Calculated properties

Within HISS, Ca$_{2}$PtAu (110) [#11] (10.2 Å thick film) (remark: doubtful: it includes the strain energy of another functional's geometry) is found to have a surface energy per unit area of 1.00 J/m^2. Within HSE, the (100) surface of ScAgSe2 [P212121] (7.9 Å film) is found to have an ionization energy of 6.17 eV. Within r²SCAN, a neutral Mg antisite on the Ag site in Mg$_{4}$RhPd$_{2}$Ag [#166] (32-atom supercell, referenced to the pure elements) is found to have an E$_{form}$ of 0.41 eV. Within r²SCAN, an As dopant on a Ge site in La$_{5}$Rh$_{2}$Ge [#69] (substitution level 1/4) is found to have an a-axis length of 11.36 Å, a b-axis lattice constant of 11.38 Å, a lattice parameter c of 13.53 Å, a mean distance between the dopant and its 10 nearest neighbours of 3.374 Å and a change in cell volume per atom of -0.085 %.